Computed values

Calculations on 1T-tin disulfide (+1.5% shear strain between [11-20] and [1-100]) with HSE06+BSE yield a binding energy E_bind of the lowest momentum-direct exciton of 0.317 eV.
With DFT-PBEsol, we obtain for chalcopyrite ZnSiAs2 in I-42d (at 6 GPa) an a-axis lattice constant of 5.469 angstrom, a length of lattice vector c of 10.68 angstrom, a ρ of 5.058 g/cm³, a mean NN distance of 2.336 angstrom, a shortest bond length from As to its first coordination sphere of 2.322 angstrom and a distance from As to its farthest first-shell neighbor of 2.379 angstrom. In experiments on ZnSiAs2 (chalcopyrite, I-42d) at ambient pressure, a = 5.61, c = 10.88 Å (298 K) and the density is 4.7 g/cm³.
With SCAN+rVV10, we obtain for Sb2SSe2 in #12 a volume of 26.3 A^3/atom.
With DFT (r2SCAN), we obtain for Ru2PtPd in P4/mmm a volume of 14.3 A^3/atom.